Calculated properties

At the HSE12s level, PuSrO₄ (R3̄m) shows a largest spin moment on one atom of 2.617 μB.
According to r2SCAN meta-GGA, Na₂KP (Fm3̄m) has a formation energy of -0.41 eV per atom.